Simulation summary

When CdZn4S4Se [I-4, No. 82] is calculated with Stillinger-Weber (force field), the Debye temperature from elastic wave velocities is 321.6 K.

When zirconium niobium antimonide (ZrNbSb) [Fmmm, No. 69] is calculated with DFT (PBEsol), the Debye temperature from elastic wave velocities is 277.4 K.

When Bi2S2Se [Immm] is calculated with r2SCAN meta-GGA, the Debye temperature from elastic wave velocities is 148.3 K.

We ran DFT (PBEsol) on La6SbTe3S2 [C2/m, No. 12] and found that its Debye temperature from elastic wave velocities is 240.2 K.